Relaxed structures from a DFT study of these cases:
- Ar on Ru's site in RuAl (Pm-3m)
- Ar on Al's site in RuAl (Pm-3m)
- Ar on Ru's site near Ru on Al's site in RuAl (Pm-3m)

They can include metastable forms and reference structures, such as a clean host or a free molecule. Learned potentials proposed many of the starting structures, and made any amorphous part.

A periodic cell (Al108ArRu107), relaxed in r2SCAN:
216
Lattice="8.9509 8.9509 8.9509 -8.9509 8.9509 -8.9509 -8.9509 -8.9509 8.9509" pbc="T T T"
Al -7.333 7.333 -7.333
Ru -8.951 5.966 -5.966
Ru -5.966 8.951 -5.966
Ru -5.924 5.924 -5.924
Al -10.435 4.466 -4.466
Al -7.467 4.466 -4.466
Al -4.475 4.475 -4.475
Al -7.448 7.448 -4.471
Al -4.466 7.467 -4.466
Al -4.466 10.435 -4.466
Ru -11.929 2.983 -2.983
Ru -8.951 2.975 -2.975
Ru -5.973 2.983 -2.983
Ru -3.027 3.027 -3.027
Ru -8.951 5.964 -2.98
Ru -5.968 5.968 -2.978
Ru -2.983 5.973 -2.983
Ru -5.964 8.951 -2.98
Ru -2.975 8.951 -2.975
Ru -2.983 11.929 -2.983
Al -1.618 1.618 -1.618
Al -13.422 1.503 -1.503
Al -10.449 1.483 -1.483
Al -7.453 1.483 -1.483
Al -4.48 1.503 -1.503
Al -10.441 4.475 -1.49
Al -7.461 4.475 -1.49
Al -4.485 4.485 -1.484
Al -1.503 4.48 -1.503
Al -7.468 7.468 -1.498
Al -4.475 7.461 -1.49
Al -1.483 7.453 -1.483
Al -4.475 10.441 -1.49
Al -1.483 10.449 -1.483
Al -1.503 13.422 -1.503
Ru -14.919 0 0
Ru -11.956 0 0
Ru -8.951 0 0
Ru -5.945 0 0
Ru -2.983 0 0
Ar 0 0 0
Ru -11.931 2.987 0
Ru -8.951 2.983 0
Ru -5.971 2.987 0
Ru -2.985 2.985 0
Ru 0 2.983 0
Ru 0 5.945 0
Ru -8.951 5.968 0
Ru -5.976 5.976 0
Ru -2.987 5.971 0
Ru -5.968 8.951 0
Ru -2.983 8.951 0
Ru 0 8.951 0
Ru -2.987 11.931 0
Ru 0 11.956 0
Ru 0 14.919 0
Al -13.422 -1.503 1.503
Al -10.449 -1.483 1.483
Al -7.453 -1.483 1.483
Al -4.48 -1.503 1.503
Al -13.422 1.503 1.503
Al -10.449 1.483 1.483
Al -7.453 1.483 1.483
Al -4.48 1.503 1.503
Al -10.441 4.475 1.49
Al -7.461 4.475 1.49
Al -4.485 4.485 1.484
Al -1.503 4.48 1.503
Al 1.503 4.48 1.503
Al -7.468 7.468 1.498
Al -4.475 7.461 1.49
Al -1.483 7.453 1.483
Al 1.483 7.453 1.483
Al -4.475 10.441 1.49
Al -1.483 10.449 1.483
Al 1.483 10.449 1.483
Al -1.503 13.422 1.503
Al 1.503 13.422 1.503
Al -1.618 -1.618 1.618
Al -1.618 1.618 1.618
Al 1.618 1.618 1.618
Ru -11.929 -2.983 2.983
Ru -8.951 -2.975 2.975
Ru -5.973 -2.983 2.983
Ru -3.027 -3.027 3.027
Ru -11.931 0 2.987
Ru -8.951 0 2.983
Ru -5.971 0 2.987
Ru -2.985 0 2.985
Ru 0 0 2.983
Ru -11.929 2.983 2.983
Ru -8.951 2.975 2.975
Ru -5.973 2.983 2.983
Ru -3.027 3.027 3.027
Ru 0 2.985 2.985
Ru 3.027 3.027 3.027
Ru -8.951 5.964 2.98
Ru -5.968 5.968 2.978
Ru -2.983 5.973 2.983
Ru 0 5.971 2.987
Ru 2.983 5.973 2.983
Ru -5.964 8.951 2.98
Ru -2.975 8.951 2.975
Ru 0 8.951 2.983
Ru 2.975 8.951 2.975
Ru -2.983 11.929 2.983
Ru 0 11.931 2.987
Ru 2.983 11.929 2.983
Al -10.435 -4.466 4.466
Al -7.467 -4.466 4.466
Al -4.475 -4.475 4.475
Al -10.441 -1.49 4.475
Al -7.461 -1.49 4.475
Al -4.485 -1.484 4.485
Al -1.503 -1.503 4.48
Al -10.441 1.49 4.475
Al -7.461 1.49 4.475
Al -4.485 1.484 4.485
Al -1.503 1.503 4.48
Al 1.503 1.503 4.48
Al -10.435 4.466 4.466
Al -7.467 4.466 4.466
Al -4.475 4.475 4.475
Al -1.484 4.485 4.485
Al 1.484 4.485 4.485
Al 4.475 4.475 4.475
Al -7.448 7.448 4.471
Al -4.466 7.467 4.466
Al -1.49 7.461 4.475
Al 1.49 7.461 4.475
Al 4.466 7.467 4.466
Al -4.466 10.435 4.466
Al -1.49 10.441 4.475
Al 1.49 10.441 4.475
Al 4.466 10.435 4.466
Ru -5.924 -5.924 5.924
Ru 0 0 5.945
Ru -5.924 5.924 5.924
Ru 5.924 5.924 5.924
Ru -8.951 -5.966 5.966
Ru -8.951 -2.98 5.964
Ru -5.968 -2.978 5.968
Ru -2.983 -2.983 5.973
Ru -8.951 0 5.968
Ru -5.976 0 5.976
Ru -2.987 0 5.971
Ru -8.951 2.98 5.964
Ru -5.968 2.978 5.968
Ru -2.983 2.983 5.973
Ru 0 2.987 5.971
Ru 2.983 2.983 5.973
Ru -8.951 5.966 5.966
Ru -2.978 5.968 5.968
Ru 0 5.976 5.976
Ru 2.978 5.968 5.968
Ru -5.966 8.951 5.966
Ru -2.98 8.951 5.964
Ru 0 8.951 5.968
Ru 2.98 8.951 5.964
Ru 5.966 8.951 5.966
Al -7.333 -7.333 7.333
Al -7.333 7.333 7.333
Al 7.333 7.333 7.333
Al -7.448 -4.471 7.448
Al -7.448 4.471 7.448
Al -4.471 7.448 7.448
Al 4.471 7.448 7.448
Al -4.466 -4.466 7.467
Al -7.468 -1.498 7.468
Al -4.475 -1.49 7.461
Al -1.483 -1.483 7.453
Al -7.468 1.498 7.468
Al -4.475 1.49 7.461
Al -1.483 1.483 7.453
Al 1.483 1.483 7.453
Al -4.466 4.466 7.467
Al -1.49 4.475 7.461
Al 1.49 4.475 7.461
Al 4.466 4.466 7.467
Al -1.498 7.468 7.468
Al 1.498 7.468 7.468
Ru -5.966 -5.966 8.951
Ru -5.964 -2.98 8.951
Ru -2.975 -2.975 8.951
Ru -5.968 0 8.951
Ru -2.983 0 8.951
Ru 0 0 8.951
Ru -5.964 2.98 8.951
Ru -2.975 2.975 8.951
Ru 0 2.983 8.951
Ru 2.975 2.975 8.951
Ru -5.966 5.966 8.951
Ru -2.98 5.964 8.951
Ru 0 5.968 8.951
Ru 2.98 5.964 8.951
Ru 5.966 5.966 8.951
Al -4.466 -4.466 10.435
Al -4.475 -1.49 10.441
Al -1.483 -1.483 10.449
Al -4.475 1.49 10.441
Al -1.483 1.483 10.449
Al 1.483 1.483 10.449
Al -4.466 4.466 10.435
Al -1.49 4.475 10.441
Al 1.49 4.475 10.441
Al 4.466 4.466 10.435
Ru -2.983 -2.983 11.929
Ru -2.987 0 11.931
Ru -2.983 2.983 11.929
Ru 0 2.987 11.931
Ru 2.983 2.983 11.929
Ru 0 0 11.956
Al -1.503 -1.503 13.422
Al -1.503 1.503 13.422
Al 1.503 1.503 13.422
Ru 0 0 14.919

A periodic cell (Al107ArRu108), relaxed in r2SCAN:
216
Lattice="8.9509 8.9509 8.9509 -8.9509 8.9509 -8.9509 -8.9509 -8.9509 8.9509" pbc="T T T"
Ru -8.96 5.96 -5.958
Ru -5.958 5.96 -5.958
Ru -5.959 8.942 -5.959
Al -10.445 4.472 -4.473
Al -7.459 4.473 -4.474
Al -4.473 4.472 -4.473
Al -7.459 7.448 -4.464
Al -4.473 7.457 -4.473
Al -4.465 10.443 -4.465
Ru -8.949 2.982 -2.984
Ru -5.969 2.982 -2.984
Ru -8.951 5.964 -2.981
Ru -5.967 5.964 -2.981
Ru -2.984 5.967 -2.984
Ru -5.958 8.941 -2.976
Ru -2.981 8.951 -2.981
Ru -2.981 11.935 -2.981
Al -10.441 1.492 -1.493
Al -7.459 1.492 -1.489
Al -4.478 1.492 -1.493
Al -10.439 4.478 -1.494
Al -7.459 4.472 -1.489
Al -4.479 4.478 -1.494
Al -1.494 4.477 -1.494
Al -7.459 7.457 -1.49
Al -4.473 7.457 -1.488
Al -1.494 7.463 -1.494
Al -4.474 10.443 -1.49
Al -1.489 10.443 -1.489
Al -1.494 13.423 -1.494
Ru -8.952 0.001 0.001
Ru -5.966 0.001 0.001
Ru -11.927 2.993 -0.009
Ru -8.952 2.983 0.001
Ru -5.966 2.983 0.001
Ru -2.991 2.993 -0.009
Ru -0.008 2.992 -0.008
Ru -8.949 5.967 0.001
Ru -5.969 5.967 0.001
Ru -2.987 5.97 0
Ru -0.01 5.975 -0.01
Ru 0.001 8.95 0.001
Ru -5.968 8.952 -0.001
Ru -2.984 8.952 0.001
Ru -2.984 11.933 0.001
Ru 0.001 11.936 0.001
Ru -0.009 14.911 -0.009
Al -10.44 -1.494 1.492
Al -7.459 -1.489 1.492
Al -4.478 -1.494 1.492
Al -13.345 1.491 1.492
Al -10.444 1.492 1.492
Al -7.459 1.492 1.492
Al -4.474 1.492 1.492
Al -1.573 1.491 1.492
Ar 1.492 1.495 1.492
Al -10.441 4.477 1.492
Al -7.459 4.472 1.492
Al -4.478 4.477 1.492
Al -1.503 4.486 1.492
Al 1.492 4.558 1.492
Al -7.459 7.462 1.492
Al -4.479 7.462 1.492
Al -1.493 7.461 1.492
Al 1.492 7.458 1.492
Al -4.478 10.443 1.492
Al -1.489 10.443 1.492
Al 1.492 10.443 1.492
Al -1.493 13.424 1.492
Al 1.492 13.428 1.492
Al 1.492 16.33 1.492
Ru -8.949 -2.984 2.982
Ru -5.969 -2.984 2.982
Ru -11.927 -0.009 2.993
Ru -8.952 0.001 2.983
Ru -5.966 0.001 2.983
Ru -2.991 -0.009 2.993
Ru -0.008 -0.009 2.992
Ru -11.927 2.993 2.993
Ru -8.952 2.983 2.983
Ru -5.966 2.983 2.983
Ru -2.991 2.993 2.993
Ru -0.008 2.992 2.992
Ru 2.992 2.992 2.992
Ru -8.949 5.967 2.982
Ru -5.969 5.967 2.982
Ru -2.987 5.97 2.984
Ru -0.01 5.975 2.993
Ru 2.993 5.975 2.993
Ru 0.001 8.95 2.983
Ru 2.983 8.95 2.983
Ru -5.968 8.952 2.985
Ru -2.984 8.952 2.982
Ru -2.984 11.933 2.982
Ru 0.001 11.936 2.983
Ru 2.983 11.936 2.983
Al -10.445 -4.473 4.472
Al -7.459 -4.474 4.473
Al -4.473 -4.473 4.472
Al -10.439 -1.494 4.478
Al -7.459 -1.489 4.472
Al -4.479 -1.494 4.478
Al -1.494 -1.494 4.477
Al -10.441 1.492 4.477
Al -7.459 1.492 4.472
Al -4.478 1.492 4.477
Al -1.503 1.492 4.486
Al -10.439 4.478 4.478
Al -7.459 4.472 4.472
Al -4.479 4.478 4.478
Al -1.494 4.477 4.477
Al 1.492 4.486 4.486
Al 4.477 4.477 4.477
Al -7.459 7.457 4.473
Al -4.473 7.457 4.472
Al -1.494 7.463 4.478
Al 1.492 7.461 4.477
Al 4.478 7.463 4.478
Al -4.474 10.443 4.473
Al -1.489 10.443 4.472
Al 1.492 10.443 4.472
Al 4.472 10.443 4.472
Al 1.492 1.491 4.557
Ru -8.96 -5.958 5.96
Ru -5.958 -5.958 5.96
Ru -8.951 -2.981 5.964
Ru -5.967 -2.981 5.964
Ru -2.984 -2.984 5.967
Ru -8.949 0.001 5.967
Ru -5.969 0.001 5.967
Ru -2.987 0 5.97
Ru -0.009 -0.009 5.975
Ru -8.949 2.982 5.967
Ru -5.969 2.982 5.967
Ru -2.987 2.984 5.97
Ru -0.009 2.993 5.974
Ru 2.993 2.993 5.974
Ru -8.951 5.964 5.964
Ru -5.967 5.964 5.964
Ru -2.984 5.967 5.967
Ru 0 5.97 5.97
Ru 2.984 5.97 5.97
Ru 5.967 5.967 5.967
Ru -5.958 8.941 5.96
Ru -2.981 8.951 5.964
Ru 0.001 8.952 5.967
Ru 2.982 8.952 5.967
Ru 5.964 8.951 5.964
Ru -2.981 11.935 5.964
Ru 5.964 11.935 5.964
Al -7.459 -4.465 7.448
Al -7.459 7.448 7.448
Al -4.465 10.443 7.448
Al 7.448 10.443 7.448
Al -4.473 -4.473 7.457
Al -7.459 -1.49 7.457
Al -4.473 -1.488 7.457
Al -1.494 -1.494 7.463
Al -7.459 1.492 7.462
Al -4.479 1.492 7.462
Al -1.493 1.492 7.461
Al 1.492 1.492 7.458
Al -7.459 4.473 7.458
Al -4.473 4.472 7.457
Al -1.494 4.478 7.463
Al 1.492 4.477 7.461
Al 4.478 4.478 7.463
Al -4.473 7.457 7.457
Al -1.488 7.457 7.457
Al 1.492 7.462 7.462
Al 4.472 7.457 7.457
Al 7.457 7.457 7.457
Ru -5.959 -5.959 8.943
Ru -5.958 -2.976 8.941
Ru 0.001 0.001 8.95
Ru 0.001 2.983 8.95
Ru 2.983 2.983 8.95
Ru -5.958 5.96 8.942
Ru -5.959 8.942 8.942
Ru -2.976 8.941 8.941
Ru 5.96 8.941 8.941
Ru 8.942 8.942 8.942
Ru -2.981 -2.981 8.951
Ru -5.968 -0.001 8.952
Ru -2.984 0.001 8.952
Ru -5.968 2.985 8.952
Ru -2.984 2.982 8.952
Ru -2.981 5.964 8.951
Ru 0.001 5.967 8.952
Ru 2.982 5.967 8.952
Ru 5.964 5.964 8.951
Al -4.465 -4.465 10.443
Al -4.474 -1.49 10.443
Al -1.489 -1.489 10.443
Al -4.478 1.492 10.443
Al -1.489 1.492 10.443
Al 1.492 1.492 10.443
Al -4.474 4.473 10.443
Al -1.489 4.472 10.443
Al 1.492 4.472 10.443
Al 4.472 4.472 10.443
Al -4.464 7.448 10.443
Al 7.448 7.448 10.443
Ru -2.981 -2.981 11.935
Ru -2.984 0.001 11.933
Ru 0.001 0.001 11.936
Ru -2.984 2.982 11.933
Ru 0.001 2.983 11.936
Ru 2.983 2.983 11.936
Ru -2.981 5.964 11.935
Ru 5.964 5.964 11.935
Al -1.494 -1.494 13.423
Al -1.493 1.492 13.424
Al 1.492 1.492 13.428
Ru -0.009 -0.009 14.911
Al 1.492 1.491 16.329

A periodic cell (Al107ArRu108, net moment 1.7 μB), relaxed in r2SCAN:
216
Lattice="8.9509 8.9509 8.9509 -8.9509 8.9509 -8.9509 -8.9509 -8.9509 8.9509" pbc="T T T"
Al -7.571 7.383 -7.348
Ru -5.968 5.986 -5.964
Ru -5.964 8.948 -5.957
Ru -8.986 5.947 -5.932
Al -10.434 4.486 -4.485
Al -7.454 4.476 -4.47
Al -4.489 4.471 -4.466
Al -7.474 7.444 -4.457
Al -7.455 10.439 -4.459
Al -4.46 10.458 -4.457
Al -4.447 7.43 -4.446
Ru -8.946 2.987 -2.983
Ru -5.973 2.978 -2.976
Ru -2.997 2.984 -2.986
Ru -8.951 5.965 -2.97
Ru -5.97 5.963 -2.972
Ru -2.982 5.966 -2.974
Ru -8.954 8.946 -2.985
Ru -5.964 8.947 -2.993
Ru -2.98 8.953 -2.972
Ru -5.963 11.937 -2.985
Ru -2.982 11.935 -2.97
Al -13.288 1.635 -1.63
Al -10.441 1.507 -1.501
Al -7.471 1.484 -1.483
Al -4.477 1.486 -1.486
Al -1.511 1.507 -1.507
Al -10.439 4.485 -1.478
Al -7.459 4.475 -1.484
Al -4.481 4.475 -1.486
Al -1.513 4.497 -1.499
Al -7.453 7.465 -1.49
Al -4.481 7.465 -1.489
Al -1.492 7.464 -1.486
Al -7.453 10.437 -1.495
Al -4.481 10.437 -1.49
Al -1.491 10.443 -1.484
Al -1.501 13.422 -1.478
Ru -8.984 0 0
Ru -5.975 0 0
Ru -11.954 2.987 0.001
Ru -8.955 2.987 0.002
Ru -5.971 2.981 0.001
Ru -2.982 2.986 -0.005
Ru -0.021 3.004 0
Ru -8.945 5.975 0.006
Ru -5.968 5.967 0.006
Ru -2.992 5.975 0.005
Ru -8.948 8.952 0.003
Ru -5.967 8.951 0.008
Ru -2.984 8.952 0.006
Ru -5.969 11.931 0.003
Ru -2.991 11.929 0.006
Ru -0.004 11.939 0.002
Ru -0.003 14.937 0.001
Al -10.441 -1.501 1.507
Al -7.471 -1.483 1.484
Al -4.477 -1.486 1.486
Al -1.511 -1.507 1.507
Ru -16.391 1.473 1.473
Al -10.452 1.501 1.501
Al -7.471 1.483 1.483
Al -4.472 1.486 1.486
Al -1.508 1.488 1.488
Al -10.444 4.481 1.487
Al -7.461 4.473 1.493
Al -4.474 4.47 1.492
Al -1.499 4.483 1.492
Al -7.451 7.468 1.503
Al -4.484 7.468 1.502
Al -1.486 7.458 1.492
Al -7.45 10.434 1.504
Al -4.484 10.435 1.503
Al -1.49 10.444 1.493
Al -1.497 13.427 1.487
Al 1.483 13.436 1.501
Al -13.288 -1.63 1.635
Al -13.35 1.603 1.603
Ru 0.041 2.943 2.943
Ru -8.946 -2.983 2.987
Ru -5.973 -2.976 2.978
Ru -2.997 -2.986 2.984
Ru -11.954 0.001 2.987
Ru -8.955 0.002 2.987
Ru -5.971 0.001 2.981
Ru -2.982 -0.005 2.986
Ru -0.021 0 3.004
Ru -11.915 3.018 3.018
Ru -8.954 2.98 2.98
Ru -5.968 2.972 2.972
Ru -2.97 2.978 2.978
Ru 2.983 3.004 3.004
Ru -8.954 5.968 2.979
Ru -5.968 5.961 2.981
Ru -2.979 5.963 2.976
Ru 0.006 5.954 2.978
Ru -5.967 8.951 3.017
Ru -2.978 8.951 2.981
Ru 0.011 8.951 2.972
Ru -2.984 11.938 2.979
Ru 0.003 11.938 2.98
Ru 2.982 11.939 2.987
Al -1.464 4.448 4.448
Al -10.434 -4.485 4.486
Al -7.454 -4.47 4.476
Al -4.489 -4.466 4.471
Al -10.439 -1.478 4.485
Al -7.459 -1.484 4.475
Al -4.481 -1.486 4.475
Al -1.513 -1.499 4.497
Al -10.444 1.487 4.481
Al -7.461 1.493 4.473
Al -4.474 1.492 4.47
Al -1.499 1.492 4.483
Al -10.453 4.466 4.466
Al -7.455 4.46 4.46
Al -4.481 4.456 4.456
Al 1.492 4.483 4.483
Al 4.483 4.497 4.497
Al -7.474 7.449 4.474
Al -4.459 7.443 4.465
Al -1.472 7.464 4.456
Al 1.492 7.458 4.47
Al 4.47 7.464 4.475
Al -1.476 10.439 4.46
Al 1.491 10.444 4.473
Al 4.468 10.443 4.475
Al -4.466 10.458 4.474
Ru -8.986 -5.932 5.947
Ru -9 5.916 5.916
Ru -2.914 5.898 5.898
Ru -2.932 11.984 5.916
Ru -5.968 -5.964 5.986
Ru -8.951 -2.97 5.965
Ru -5.97 -2.972 5.963
Ru -2.982 -2.974 5.966
Ru -8.945 0.006 5.975
Ru -5.968 0.006 5.967
Ru -2.992 0.005 5.975
Ru -8.954 2.979 5.968
Ru -5.968 2.981 5.961
Ru -2.979 2.976 5.963
Ru 0.006 2.978 5.954
Ru -5.968 5.96 5.96
Ru 0.007 5.963 5.963
Ru 2.979 5.975 5.975
Ru 5.958 5.966 5.966
Ru -5.96 8.943 5.968
Ru -2.977 8.952 5.96
Ru 0.003 8.951 5.961
Ru 2.977 8.952 5.967
Ru 5.956 8.953 5.963
Al -7.602 7.321 7.321
Al -4.3 7.283 7.283
Al -7.571 -7.348 7.383
Al -7.474 -4.457 7.444
Al -4.447 -4.446 7.43
Al -7.474 4.474 7.449
Al -4.459 4.465 7.443
Al -1.482 7.443 7.443
Al 7.429 7.43 7.43
Al -7.453 -1.49 7.465
Al -4.481 -1.489 7.465
Al -1.492 -1.486 7.464
Al -7.451 1.503 7.468
Al -4.484 1.502 7.468
Al -1.486 1.492 7.458
Al -1.472 4.456 7.464
Al 1.492 4.47 7.458
Al 4.47 4.475 7.464
Al 1.481 7.468 7.468
Al 4.472 7.465 7.465
Ar -5.81 8.794 8.794
Ru -5.964 -5.957 8.948
Ru -8.954 -2.985 8.946
Ru -5.964 -2.993 8.947
Ru -5.96 5.968 8.943
Ru -2.985 8.943 8.943
Ru 5.977 8.947 8.947
Ru 8.94 8.948 8.948
Ru -2.98 -2.972 8.953
Ru -8.948 0.003 8.952
Ru -5.967 0.008 8.951
Ru -2.984 0.006 8.952
Ru -5.967 3.017 8.951
Ru -2.978 2.981 8.951
Ru 0.011 2.972 8.951
Ru -2.977 5.96 8.952
Ru 0.003 5.961 8.951
Ru 2.977 5.967 8.952
Ru 5.956 5.963 8.953
Al -7.455 -4.459 10.439
Al -7.453 -1.495 10.437
Al -4.481 -1.49 10.437
Al -1.491 -1.484 10.443
Al -7.45 1.504 10.434
Al -4.484 1.503 10.435
Al -1.49 1.493 10.444
Al -1.476 4.46 10.439
Al 1.491 4.473 10.444
Al 4.468 4.475 10.443
Al -4.46 -4.457 10.458
Al -4.466 4.474 10.458
Ru -5.963 -2.985 11.937
Ru -2.982 -2.97 11.935
Ru -5.969 0.003 11.931
Ru -2.991 0.006 11.929
Ru -0.004 0.002 11.939
Ru -2.984 2.979 11.938
Ru 0.003 2.98 11.938
Ru 2.982 2.987 11.939
Ru -2.932 5.916 11.984
Al -1.501 -1.478 13.422
Al -1.497 1.487 13.427
Al 1.483 1.501 13.436
Ru -0.003 0.001 14.937
